Task: estimate the DFT-r2SCAN result for monoclinic Ag2 As3 O12 Tl1 Zn2(120) (C2/c, no. 15).
Answer: surface energy per unit area 0.61 J/m2

Task: estimate the r²SCAN+U result for monoclinic Cu1 Mg4 O5(510) (C2/m, no. 12) (remark: may be polar).
Answer: surface energy per unit area 2.18 J/m2

Task: estimate the DFT-r2SCAN result for tetragonal Co1 Ga1 Nb4(310) (P4/mcc, no. 124) (spin-unpolarized).
Answer: surface energy per unit area 2.65 J/m2

Q: What does r²SCAN+rVV10 give for WC-type HfS(20-21)?
A: The surface energy per unit area is 2.14 J/m2.

Q: What does DFT-r2SCAN give for the (100) surface of La8PdTa6WO32 (P1)?
A: The surface energy per unit area is 1.07 J/m2.

Q: What does DFT-r2SCAN give for orthorhombic Mo1 Nb1 S4(010) (Pmmn, no. 59)?
A: The surface energy per unit area is 0.05 J/m2.

Task: estimate the DFT-r2SCAN result for the (110) surface of Ti6InGa2 (C2/m).
Answer: surface energy per unit area 1.65 J/m2

Q: What does DFT-r2SCAN give for hexagonal N3 Re1 Ta4(10-11) (P-6m2, no. 187)?
A: The surface energy per unit area is 2.62 J/m2.

Q: What does DFT-r2SCAN give for rhombohedral Ag2 Al2 Ga1 Li1 O6(01-18) (R-3m, no. 166) (remark: may be polar)?
A: The surface energy per unit area is 1.86 J/m2.

Q: What does DFT-r2SCAN give for tetragonal Ba2 O4 Ta1(100) (I4/mmm, no. 139)?
A: The surface energy per unit area is 1.02 J/m2.

Task: estimate the DFT-r2SCAN result for rhombohedral Co3 Mn1 Nb1 Si1(10-14) (R3m, no. 160).
Answer: surface energy per unit area 2.66 J/m2

Task: estimate the DFT-r2SCAN result for tetragonal Ag4 F5 Li1(130) (I4, no. 79).
Answer: surface energy per unit area 0.43 J/m2

Task: estimate the r²SCAN+rVV10 result for orthorhombic Cu3 La1(130) (Immm, no. 71).
Answer: surface energy per unit area 1.33 J/m2

Task: estimate the DFT-r2SCAN result for the (331) surface of PdAuIn2 (Fm-3m).
Answer: surface energy per unit area 0.60 J/m2

Task: estimate the DFT-r2SCAN result for orthorhombic Ni13 Ru2 Y3(130) (Cmmm, no. 65).
Answer: surface energy per unit area 2.19 J/m2

Task: estimate the DFT-r2SCAN result for rhombohedral B3 Ba3 Ca1 N6 Na1(11-20) (R-3m, no. 166) (remark: may be polar).
Answer: surface energy per unit area 1.01 J/m2